Simulation summary

formula & space group & case & method & remark & total spin magnetic moment of the cell [μB] & maximum site-projected spin moment [μB] \\
\hline
In$_2$ScN$_3$ & Cmc2$_1$ & neutral vacancy on the N sublattice (site 1 of 3), 24-atom simulation cell & DFT (PBE) & doubtful & 0.334 & 0.023 \\